Calculated properties

NiSi2 (space group Fm-3m), -1.5% uniaxial strain along [001] by PBEsol => density 4.881 g/cm³, mean distance to the nearest neighbour 2.333 Å, shortest distance from Si to its first shell of neighbours 2.333 Å, longest distance from Si to its first shell of neighbours 2.333 Å, mean transverse strain 0.660 %; vs experiment: unstrained NiSi2 (C1, Fm-3m): density 4.859 g/cm³ (X-ray)
BaPbH6 (space group #166) by PBEsol => density 5.526 g/cm³, mean distance to the nearest neighbour 2.044 Å, lattice constant a 7.240 Å, lattice constant c 6.961 Å, mean distance from the H site to its first shell of neighbours 1.956 Å